First-principles data

With DFT-PBE, we obtain for Ga3SbSe3Te3 (#8) (remark: doubtful: it includes the strain energy of another functional's geometry) a formation energy of -0.28 eV/atom. Calculations on Cs2SrV4O12 (#123) with DFT-r2SCAN yield a mean electron effective mass of 2.39 m_e.